K4HgAs2 (R-3m) | HSE06+D3 | E_form -0.50 eV atom⁻¹
GeNb2O6 (C2/c) | HSE06 | E_form -2.39 eV atom⁻¹